Simulation summary

| Formula | Space group | System | Functional | Remark | Result |
|---|---|---|---|---|---|
| hexagonal GaN | - | N interstitial next to a N interstitial, charge +2, Cs symmetry, atom: one of the defect's two N, with 2 N and 1 Ga as neighbours | r2SCAN meta-GGA | the defect has a further local mode, which wasn't calculated | largest principal self-force constant with all other atoms frozen 60.6 eV/Å²; self-force constant along the middle principal axis with the rest of the lattice frozen 48.6 eV/Å²; on-site force constant along the softest direction (all other atoms fixed) 9.36 eV/Å² |
| 4H-SiC | - | S substituting for C next to vanadium substituting for Si, 4H polytype, charge +2, Cs but nearly C3v symmetry, atom: the defect's S, with 3 Si and 1 V as neighbours | r2SCAN meta-GGA | - | largest principal self-force constant with all other atoms frozen 18.9 eV/Å²; self-force constant along the middle principal axis with the rest of the lattice frozen 18.6 eV/Å²; on-site force constant along the softest direction (all other atoms fixed) 16.6 eV/Å² |
| alpha-quartz SiO2 | - | B substituting for Si next to F at an interstitial site, charge -1, C1 symmetry, atom: the defect's F, with 1 Si as neighbours | r2SCAN meta-GGA | - | largest principal self-force constant with all other atoms frozen 28.0 eV/Å²; self-force constant along the middle principal axis with the rest of the lattice frozen 5.92 eV/Å²; on-site force constant along the softest direction (all other atoms fixed) 4.38 eV/Å² |
| hafnon (HfSiO4) | - | H at an interstitial site, charge -1, C2h symmetry, atom: the defect's H, with 2 Si as neighbours | r2SCAN meta-GGA | - | largest principal self-force constant with all other atoms frozen 17.5 eV/Å²; self-force constant along the middle principal axis with the rest of the lattice frozen 7.57 eV/Å²; on-site force constant along the softest direction (all other atoms fixed) 3.47 eV/Å²; EZP(H) − EZP(D) in the harmonic approximation 82 meV |
| β-Si3N4 | - | C substituting for Si next to Mg substituting for Si, charge 0, C1 symmetry, atom: the defect's C, with 3 N as neighbours | r2SCAN meta-GGA | further local modes may be missing | largest principal self-force constant with all other atoms frozen 64.1 eV/Å²; self-force constant along the middle principal axis with the rest of the lattice frozen 45.7 eV/Å²; on-site force constant along the softest direction (all other atoms fixed) 19.7 eV/Å² |
| c-Si | - | substitutional Se atom next to Cl at an interstitial site, charge +1, Cs symmetry, atom: the defect's Cl, with 1 Si as neighbours | r2SCAN meta-GGA | - | largest principal self-force constant with all other atoms frozen 24.4 eV/Å²; self-force constant along the middle principal axis with the rest of the lattice frozen 1.38 eV/Å²; on-site force constant along the softest direction (all other atoms fixed) 0.50 eV/Å² |
| monoclinic HfO2 | - | Ba substituting for Hf next to H at an interstitial site, charge -1, C1 symmetry, atom: the defect's H, with 1 O, 1 Hf and 1 Ba as neighbours | r2SCAN meta-GGA | - | largest principal self-force constant with all other atoms frozen 44.0 eV/Å²; self-force constant along the middle principal axis with the rest of the lattice frozen 3.09 eV/Å²; on-site force constant along the softest direction (all other atoms fixed) 1.35 eV/Å²; EZP(H) − EZP(D) in the harmonic approximation 88 meV |
| sinoite (Si2N2O) | - | P substituting for Si next to H at an interstitial site, charge 0, C1 symmetry, atom: the defect's P, with 1 H, 1 O and 3 N as neighbours | r2SCAN meta-GGA | - | largest principal self-force constant with all other atoms frozen 49.3 eV/Å²; self-force constant along the middle principal axis with the rest of the lattice frozen 41.1 eV/Å²; on-site force constant along the softest direction (all other atoms fixed) 35.4 eV/Å² |
| β-Ga2O3 | - | C substituting for O next to Hf substituting for Ga, charge -1, at a 6-fold site of Ga and a 4-fold site of O, C1 symmetry, atom: the defect's C, with 3 Ga and 1 Hf as neighbours | r2SCAN meta-GGA | - | largest principal self-force constant with all other atoms frozen 35.3 eV/Å²; self-force constant along the middle principal axis with the rest of the lattice frozen 22.2 eV/Å²; on-site force constant along the softest direction (all other atoms fixed) 17.5 eV/Å² |
| monoclinic ZrO2 | - | H at an interstitial site next to an O interstitial, charge +1, at a 3-fold site of O, C1 symmetry, atom: the defect's O, with 1 O and 2 Zr as neighbours | r2SCAN meta-GGA | - | largest principal self-force constant with all other atoms frozen 25.9 eV/Å²; self-force constant along the middle principal axis with the rest of the lattice frozen 10.6 eV/Å²; on-site force constant along the softest direction (all other atoms fixed) 3.31 eV/Å² |
| alpha-Al2O3 | - | P substituting for O, charge -1, C2 symmetry, atom: the defect's P, with 4 Al as neighbours | r2SCAN meta-GGA | - | largest principal self-force constant with all other atoms frozen 47.5 eV/Å²; self-force constant along the middle principal axis with the rest of the lattice frozen 34.5 eV/Å²; on-site force constant along the softest direction (all other atoms fixed) 13.9 eV/Å² |
| InGaZnO4 | P2/m | Mg on Zn's site, Ga and Zn ordered in rows, charge 0, Cs symmetry, atom: the defect's Mg, with 5 O as neighbours | r2SCAN meta-GGA | - | largest principal self-force constant with all other atoms frozen 14.7 eV/Å²; self-force constant along the middle principal axis with the rest of the lattice frozen 14.4 eV/Å²; on-site force constant along the softest direction (all other atoms fixed) 10.4 eV/Å² |